We ran r2SCAN ΔSCF on a Hᵢ center in antiferrodistortive SrTiO₃ (charge +1, atom: Sr with 1 H at 2.43 Å and 12 O at 2.57 to 3.03 Å, 2.4 Å from the defect) (remark: such values missed their lab check, which had only other elements) and found that its binding-energy shift of the Sr 3d photoemission peak from its position in the defect-free material is -0.06 eV, its initial-state term of ΔEB(Sr 3d) (defective minus perfect crystal) is -0.03 eV and its core-hole screening component of the strontium 3d XPS chemical shift vs. the defect-free crystal is -0.03 eV.